Simulation summary

MgNiGe (Pnma, #62); LAK (remark: not checked against measurements); areal ballistic conductance for transport normal to the (001) plane 0.486 ×10¹⁵ S/m²; areal ballistic conductance for transport normal to the (100) plane 0.407 ×10¹⁵ S/m²; areal ballistic conductance for transport normal to the (010) plane 0.641 ×10¹⁵ S/m²; areal ballistic conductance for transport normal to the (110) plane 0.587 ×10¹⁵ S/m²; areal ballistic conductance for transport normal to the (101) plane 0.467 ×10¹⁵ S/m²; areal ballistic conductance for transport normal to the (011) plane 0.625 ×10¹⁵ S/m²